Computed values

Within DFT (PBEsol), ordered Cd0.5Zn0.5GeBi2 (I-4) ((001)-plane biaxial strain: -1.5%) is found to have a density of states within about 0.2 eV of the Fermi level of 0.133 states/eV per atom, an energy relative to the unstrained cell of 2.183 meV/atom and a mean in-plane stress, positive in tension of -0.698 GPa.

LuCu2In (Fm-3m) (at the lattice parameters of LuAu2In) was studied in DFT (PBEsol), where its density of states within about 0.2 eV of the Fermi level equals 0.406 states/eV per atom, its mean Fermi velocity equals 7.127 10⁵ m/s, its Drude plasma energy (mean over directions) equals 5.221 eV and its resistivity times mean free path, ρλ (mean over directions) equals 13.97 10⁻¹⁶ Ω m².

Pd3Al (Pm-3m) was studied in SCAN, where its density of states within about 0.2 eV of the Fermi level equals 0.770 states/eV per atom and its mean Fermi velocity equals 3.676 10⁵ m/s.

Si4C3Ge (P-43m) ((001)-plane biaxial strain: -1.5%) was studied in MS-PBEl (remark: doubtful: the k-mesh, or the interpolation on it, may be too coarse), where its density of states within about 0.2 eV of the Fermi level equals 0.132 states/eV per atom.

Within SCAN, InSn (P4/mmm) is found to have a density of states within about 0.2 eV of the Fermi level of 0.518 states/eV per atom.

Within DFT (LDA), magnesium silicon nitride (R-3m) (at the lattice parameters of MgCN2) is found to have a density of states within about 0.2 eV of the Fermi level of 0.053 states/eV per atom.

Within rev-vdW-DF2, WTiSiGe3 (Cm) is found to have a density of states within about 0.2 eV of the Fermi level of 0.337 states/eV per atom.

2Ha-tantalum diselenide was studied in SCAN, where its density of states within about 0.2 eV of the Fermi level equals 0.785 states/eV per atom.

palladium diselenide (Pnnm) was studied in DFT (PBEsol), where its density of states within about 0.2 eV of the Fermi level equals 0.537 states/eV per atom, its Drude plasma energy (mean over directions) equals 4.296 eV and its resistivity times mean free path, ρλ (mean over directions) equals 14.44 10⁻¹⁶ Ω m².

Within DFT (PBEsol), Y2CrN (R-3m) ((0001)-plane biaxial strain: +3%) is found to have a density of states within about 0.2 eV of the Fermi level of 0.697 states/eV per atom, a mean Fermi velocity of 2.812 10⁵ m/s, a spin polarisation near the Fermi level of 20.03 %, a largest spin moment on one atom of 3.597 μB, an energy relative to the unstrained cell of 17.49 meV/atom and a mean in-plane stress, positive in tension of 4.955 GPa.

Hf2TiTe6 (P-3m1) was studied in r2SCAN+D3(BJ), where its density of states within about 0.2 eV of the Fermi level equals 0.302 states/eV per atom.

Cd2HgCu2S5 (R3m) was studied in hybrid DFT (HSE06), where its density of states within about 0.2 eV of the Fermi level equals 0.409 states/eV per atom.

Within hybrid DFT (HSE06), PtPdSi4 (P4/mmm) is found to have a density of states within about 0.2 eV of the Fermi level of 0.215 states/eV per atom.

Within DFT (r2SCAN), MoMn3Ge2C2 (P3m1) is found to have a density of states within about 0.2 eV of the Fermi level of 0.530 states/eV per atom, a spin polarisation near the Fermi level of 8.66 % and a largest spin moment on one atom of 2.245 μB.

Within DFT (PBEsol), SrCu2Cd (R-3m) is found to have a density of states within about 0.2 eV of the Fermi level of 0.419 states/eV per atom, a mean Fermi velocity of 7.693 10⁵ m/s, a shear modulus (Hill average) of 20.11 GPa, a Young's modulus (Hill average) of 53.26 GPa, an elastic constant C11 of 110.7 GPa and an elastic constant C12 of 67.66 GPa.

Within DFT (PBEsol), Sr2SnAgN (P4/mmm) is found to have a density of states within about 0.2 eV of the Fermi level of 0.530 states/eV per atom, a Drude plasma energy (mean over directions) of 4.740 eV, a Drude plasma energy (in the basal plane) of 4.821 eV, a resistivity times mean free path, ρλ (mean over directions) of 13.87 10⁻¹⁶ Ω m², a resistivity times mean free path, ρλ (in the basal plane) of 13.83 10⁻¹⁶ Ω m² and a resistivity times mean free path, ρλ (along c) of 13.95 10⁻¹⁶ Ω m².